tetragonal Y3PSb2 (I4/mmm), (100) surface, 10.5 Å thick film
functional: r²SCAN
calculated electronic band gap: 0.0 eV

monoclinic Sc6Ge2PTe3 (C2/m), (010) surface, 17.7 Å thick film
functional: HISS
remark: doubtful: it includes the strain energy of another functional's geometry
surface energy γ: 1.3 J/m²

ZrNi2Si2 (I4/mmm), Ru substituting for Si, 1 in 10
functional: OFR2
mean density of states in a window of roughly ±0.4 eV centred on E_F: 0.612 states/eV per atom

tetragonal Ca5Pd4Ag (P4/mmm), (110) surface, 9.9 Å thick film
functional: r²SCAN
mean density of states in a window of roughly ±0.2 eV centred on E_F: 0.334 states/eV per atom

tetragonal Ti4NiPt (P4/mmm)
functional: r²SCAN
mean density of states in a window of roughly ±0.4 eV centred on E_F: 0.740 states/eV per atom
Hill shear modulus: 67.47 GPa
modulus of elasticity (Hill average): 177.6 GPa
single-crystal elastic constant C11: 251.7 GPa
single-crystal elastic constant C12: 113.4 GPa
single-crystal elastic constant C13: 130.0 GPa

monoclinic In2Ga3P4Sb (Cm), Si dopant on a P site (site 4 of 4), substitution level 1/12
functional: PET-OMat-S (machine-learned potential)
substitutional energy: 1.0 eV

SnSi3O8 (C2), neutral O vacancy (site 1 of 4), 24-atom cell
functional: HSE06@PBE
calculated largest E_g near the Fermi energy: 4.761 eV
calculated E_LUMO − E_HOMO: 4.761 eV

Sc2Ta3C4 (C2/m)
functional: MACE-MPA-0 (machine-learned potential)
remark: without LO-TO splitting
top zone-centre optical mode: 648 cm^-1

rhombohedral LiF2H (R-3m)
functional: HSE
atomic volume: 8 Å³ per atom

TiGa (I41/amd), (001) surface, 9.6 Å film
functional: DFT-LDA
calculated electronic band gap: 0.0 eV

OsO2Cl2, neutral Cl-on-Os antisite in a sheet, 20-atom cell
functional: HSE
electron work function: 7.7 eV

tetragonal Ir3Zn (I4/mmm)
functional: GGA-PBEsol
remark: without LO-TO splitting
top zone-centre optical mode: 226 cm^-1

hexagonal YFBr2 (P6_3/mmc), two-dimensional (2D) nanosheet, thickness of 2 layers
functional: rev-vdW-DF2
ionization energy: 7.6 eV

Ir3CoSi2 (Pmc21), (110) surface, 10.4 Å film
functional: HSE
remark: doubtful: it includes the strain energy of another functional's geometry
surface energy γ: 2.4 J/m²

trigonal Pt3TeS2Se3 (P3m1), neutral Se vacancy (site 3 of 3), 36 atoms per supercell
functional: r2SCAN+D3(BJ)
mean density of states in a window of roughly ±0.4 eV centred on E_F: 0.267 states/eV per atom

η-AuSn4 (Ccce), (010) surface, 17.6 Å thick film
functional: BLYP
remark: doubtful: it includes the strain energy of another functional's geometry
surface energy γ: 0.3 J/m²

Ti9ZnIn2 (P4/mmm), neutral O interstitial, 24-atom cell, from the pure elements
functional: DFT-LDA
remark: doubtful: it includes the strain energy of another functional's geometry
ΔE_f: -6.4 eV

orthorhombic Sc3ZrN4 (Cmmm), neutral Sc vacancy (site 2 of 2), 32 atoms per supercell
functional: r²SCAN
average nearest-neighbor outward relaxation at the defect site: 0.133 angstrom
maximum host-atom displacement: 0.153 angstrom

SrAsF (Cmcm)
functional: HSE
mean density of states in a window of roughly ±0.4 eV centred on E_F: 0.140 states/eV per atom

rhombohedral Mg3InAlO6 (R3m)
functional: HSE
calculated largest E_g near the Fermi energy: 4.306 eV
calculated E_LUMO − E_HOMO: 4.306 eV

TaNbSbO7F (Amm2)
functional: DFT-LDA
formation energy from the elements: -2.8 eV per atom

tetragonal Hf2CrN3 (I4/mmm)
functional: PET-OMat-S (machine-learned potential)
lowest zone-center optical phonon frequency (negative if imaginary): 106.8 cm^-1

monoclinic NbMo5CN5 (Pm)
functional: r²SCAN
density: 8.846 g/cm3
average nearest-neighbour interatomic distance: 2.175 angstrom
a-axis lattice constant: 5.005 angstrom
b lattice parameter: 2.889 angstrom
cell length c: 8.499 angstrom
conventional unit cell angle β: 90.02 deg

HfWSi (Pnma), Ir substituting for W, 1 in 8
functional: OFR2
mean density of states in a window of roughly ±0.4 eV centred on E_F: 0.476 states/eV per atom

tetragonal HfVTa4Si4 (P4/m)
functional: MACE-MPA-0 (machine-learned potential)
Hill shear modulus: 120.2 GPa
modulus of elasticity (Hill average): 300.3 GPa
frequency of the highest optical mode at Γ in the computed cell: 423.8 cm^-1
mixing enthalpy with respect to P4/mbm VTa2Si2 and P4/mbm HfTa2Si2: 12.93 meV per atom
Poisson's ratio from the Hill-averaged bulk and shear moduli: 0.249
longitudinal wave speed c_L in a polycrystal: 5.601 km s⁻¹

trigonal In5Ga2AlN8 (P3m1), neutral N vacancy (site 7 of 8), 48 atoms per supercell
functional: r²SCAN
remark: doubtful
total magnetic moment per cell: 0.174 Bohr magnetons
maximum atom-resolved spin moment: 0.012 Bohr magnetons

orthorhombic Ba2SrO3 (Fddd), S dopant on an O site (site 1 of 2), substitution level 1/12
functional: r²SCAN
remark: doubtful
substitutional energy: 1.5 eV

Ta2N (P-31m), Sb substituting for Ta, 1 in 18
functional: HSE
mean density of states in a window of roughly ±0.4 eV centred on E_F: 0.297 states/eV per atom

GdPdSb (P63mc), (10-10) surface, 11.8 Å film
functional: r²SCAN
surface energy γ: 1.2 J/m²

MoPtNi2 (I4/mmm), neutral Ni vacancy, 32-atom cell
functional: SOGGA
mean density of states in a window of roughly ±0.4 eV centred on E_F: 0.838 states/eV per atom

cubic ZnO (F-43m)
functional: HSE12s
calculated largest E_g near the Fermi energy: 2.856 eV
calculated E_LUMO − E_HOMO: 2.856 eV
expt.: band gap 3.27 eV (zinc blende)

orthorhombic Sr2Au2Sb (Immm)
functional: r2SCAN+SOC
atomic volume: 27 Å³ per atom